compound; symmetry; method; remark; surface formation energy [J m-2]
(01-15)-oriented rhombohedral CdInSbTe surface; R3m; r2SCAN; may be polar; 0.5